First-principles data

formula & symmetry & system & functional & remark & result \\
\hline
silver(I) tricyanomethanide & #46 & two-dimensional structure, number of layers: 2 & r²SCAN+D4 & doubtful & hole eff. mass (directional harmonic avg.) 5.055 m₀ \\
Co$_5$NiCu$_2$ & #25 & Mn substitutional on Co (next to 8 Co and 4 Cu), substitution level 1/20 & r²SCAN & - & DOS within ~0.4 eV of E$_F$ 0.811 states/eV per atom; spin polarisation near the Fermi level -64.57 %; M$_{tot}$ per cell 41.17 μ_B; largest local spin magnetic moment μ$_{spin}$ 3.514 μ_B \\
Ca$_2$LaGa$_6$ & #191 & - & WC & - & DOS within ~0.2 eV of E$_F$ 0.520 states/eV per atom \\
Ga6NP3As2 & Pm & neutral P interstitial, 24-atom cell & WC & - & theoretical energy separation between the highest filled and lowest empty states 0.000 eV \\
Zr$_4$C$_3$O & #65 & neutral vacancy on the O sublattice, 32 atoms per supercell, pure elements as reference & HSE06 & doubtful: it includes the strain energy of another functional's geometry & formation energy E$_f$ 5.15 eV \\
CrPd$_6$In & #123 & neutral In-on-Cr antisite, supercell size: 32 atoms & HSE06 & - & DOS within ~0.4 eV of E$_F$ 0.547 states/eV per atom; spin polarisation near the Fermi level 4.98 %; M$_{tot}$ per cell 3.023 μ_B; largest local spin magnetic moment μ$_{spin}$ 3.546 μ_B \\
Ca5RhPd4 & P4/mmm & (110) surface, 7.4 Å film & HSE06 & - & theoretical energy band gap 0.00 eV \\
Pt$_7$Ag$_6$ & #166 & neutral vacancy on the Ag sublattice (16-fold site), silver-rich, 52 atoms/cell & PBEsol & - & formation energy E$_f$ 1.08 eV \\
MgYNi$_2$Si$_2$(10$\bar{1}$0) surface & #164 & 7.0 Å slab & PBEsol+DMFT & - & maximum long-time d-shell magnetic moment in the paramagnetic phase 0.065 μ_B; max. d-shell μ$_{inst}$ 0.964 μ_B; quasiparticle mass enhancement 1.125 \\
Ca$_2$MgHf$_9$N$_3$ & #164 & - & r²SCAN & - & formation enthalpy -0.48 eV atom⁻¹ \\
tribarium silicate & #140 & Ti substitutional on Ba (8-fold site), substitution level 1/12 & HISS & - & theoretical width of the largest electronic gap close to E$_F$ 3.181 eV; theoretical energy separation between the highest filled and lowest empty states 1.972 eV \\
Ta$_2$Nb & #139 & - & r²SCAN & - & a-axis lattice constant 3.305 Å; lattice parameter c 9.906 Å \\